Compound, System, Method, Remark, Outgoing kinetic energy of the scattered xenon projectile [eV], Percentage of initial kinetic energy retained by the reflected xenon [%], Angle of emergence of the backscattered Xe from the normal [deg], Angle through which the reflected Xe projectile is deflected from its original direction [deg]
bare Pt(111), "one impact of a neutral 6.8 eV Xe atom, incident at 45° from the normal, on a line that passes 1.69 Å from Pt at the top and 0.41 Å from Pt at the top, slab at 0 K", r2SCAN molecular dynamics, "not checked against measurements; one trajectory, not a mean", 4.62, 68.0, 61, 74